Calculated properties

When SiB<sub>2</sub>O<sub>5</sub> [Pbam, no. 55] is calculated with DFT-r2SCAN, the magnetic moment is 0.00 μB per atom.
We ran r²SCAN+U on ZnNiRhO<sub>4</sub> [Imma, no. 74] and found that its magnetic moment is 0.14 μB per atom.
We ran r²SCAN+rVV10 on Ir<sub>3</sub>BSb [P-1, no. 2] and found that its magnetic moment is 0.00 μB per atom.
We ran r²SCAN+rVV10 on NiGaTe2 [R-3m] and found that its magnetic moment is 0.00 μB per atom.
When YAu<sub>3</sub>P<sub>2</sub> [P2<sub>1</sub>/m, no. 11] is calculated with r²SCAN+rVV10, the magnetic moment is 0.00 μB per atom.
When ordered Hf<sub>0.25</sub>Zr<sub>0.75</sub>O<sub>2</sub> [P-1, no. 2] is calculated with DFT-r2SCAN, the magnetic moment is 0.00 μB per atom.
When Mg<sub>2</sub>FeAlMo<sub>2</sub>O<sub>8</sub> [Pmma, no. 51] is calculated with r²SCAN+U, the magnetic moment is 0.00 μB per atom.
We ran DFT-r2SCAN on BaSr<sub>2</sub>As<sub>2</sub> [P-3m1, no. 164] and found that its magnetic moment is 0.00 μB per atom.
When Mn<sub>2</sub>Te<sub>3</sub> [P-31c, no. 163] is calculated with DFT-r2SCAN, the magnetic moment is 1.60 μB per atom.
We ran r²SCAN+rVV10 on ZrSi<sub>2</sub>S<sub>6</sub> [P2/m, no. 10] and found that its magnetic moment is 0.00 μB per atom.
When Ni<sub>2</sub>ScNbO<sub>6</sub> [P4/nmm, no. 129] is calculated with r²SCAN+U, the magnetic moment is 0.00 μB per atom.
When Ta2PbSe [P4/nmm] is calculated with DFT-r2SCAN, the magnetic moment is 0.00 μB per atom.
When Ag<sub>2</sub>Se [I4/m, no. 87] is calculated with DFT-r2SCAN, the magnetic moment is 0.00 μB per atom.
We ran r²SCAN+rVV10 on BiGeTe<sub>3</sub> [P-31c, no. 163] and found that its magnetic moment is 0.00 μB per atom.
When TaRh<sub>3</sub>Ge<sub>3</sub> [Cmcm, no. 63] is calculated with DFT-r2SCAN, the magnetic moment is 0.00 μB per atom.
When Pb<sub>2</sub>MnO<sub>4</sub> [P-42<sub>1</sub>c, no. 114] is calculated with r²SCAN+U, the magnetic moment is 0.00 μB per atom.